At the r2SCAN meta-GGA level, GdPt2In (P63/mmc) shows a net magnetization of 1.80 μB/atom.
According to r2SCAN meta-GGA, Mn2FeRh9 (P4/mmm) has a net magnetization of 0.00 μB/atom.